| crystal | symmetry | method | density ρ [g/cm³] | ΔE vs. competing phases [meV atom⁻¹] | E_coh [eV atom⁻¹] | density of states at the Fermi energy [per eV per atom] |
|---|---|---|---|---|---|---|
| Ga₂NiLu | No. 63 | r2SCAN | 9.55 | -43 | 4.35 | 0.33 |